Simulation summary

amorphous Al₃O₃N network, one N2 molecule, solute at rest in its lowest-energy site in one amorphous cell, centred 1.58 Å from the nearest atom of the solute-free host, minimum solute–host separation r(N–Al) = 2.13 Å / r2SCAN+rVV10 (remark: a learned potential made the glass; bonds of the glass change; for the intact gas, which may also react with the glass) / largest harmonic wavenumber of the guest species with the host immobilized 2460 cm^-1 / rigid-host harmonic frequency ω of guest mode 2 (in descending order of frequency) 370 cm^-1 / 3rd highest harmonic frequency of the guest (host atoms fixed) 310 cm^-1 / harmonic wavenumber ν̃ of the 4th highest guest mode in a rigid glass matrix 270 cm^-1 / harmonic wavenumber ν̃ of the 5th highest guest mode in a rigid glass matrix 230 cm^-1 / harmonic wavenumber ν̃ of the 6th highest guest mode in a rigid glass matrix 170 cm^-1
amorphous SnO₂ network, one H2O molecule, solute at rest in its lowest-energy site in one amorphous cell, centred 2.3 Å from the nearest atom of the solute-free host, minimum solute–host separation r(H–O) = 1.38 Å / r2SCAN+rVV10 (remark: a learned potential made the glass; for the intact gas, which may also react with the glass) / largest harmonic wavenumber of the guest species with the host immobilized 3420 cm^-1 / rigid-host harmonic frequency ω of guest mode 2 (in descending order of frequency) 1850 cm^-1 / 3rd highest harmonic frequency of the guest (host atoms fixed) 1570 cm^-1 / harmonic wavenumber ν̃ of the 4th highest guest mode in a rigid glass matrix 1260 cm^-1 / harmonic wavenumber ν̃ of the 5th highest guest mode in a rigid glass matrix 910 cm^-1 / harmonic wavenumber ν̃ of the 6th highest guest mode in a rigid glass matrix 830 cm^-1
amorphous Si₄₀O₄₀N₁₈C₁₀H₁₄ cell representing SiOCN with 11 at.% H, one NO molecule, at one cell's bottleneck, in a ring of 8 Si, 2 C, 1 N and 5 O atoms, centred 1.96 Å from the nearest atom of the undisturbed glass, closest contact N to H 2.33 Å, at the transition state / r2SCAN+rVV10 (remark: the glass is a bond-switching model; the search can miss sites where the gas takes an electron or reacts) / largest harmonic wavenumber of the guest species with the host immobilized 1920 cm^-1 / rigid-host harmonic frequency ω of guest mode 2 (in descending order of frequency) 280 cm^-1 / 3rd highest harmonic frequency of the guest (host atoms fixed) 240 cm^-1 / harmonic wavenumber ν̃ of the 4th highest guest mode in a rigid glass matrix 220 cm^-1 / harmonic wavenumber ν̃ of the 5th highest guest mode in a rigid glass matrix 130 cm^-1
amorphous Sc₂O₃ network, one He atom, at one cell's bottleneck, in a ring of 4 Sc and 4 O atoms, centred 1.51 Å from the nearest atom of the undisturbed glass, closest contact He to Sc 2.15 Å, at the transition state / r2SCAN+rVV10 (remark: a learned potential made the glass; bonds of the glass change; a lower path may be missing) / largest harmonic wavenumber of the guest species with the host immobilized 600 cm^-1 / rigid-host harmonic frequency ω of guest mode 2 (in descending order of frequency) 580 cm^-1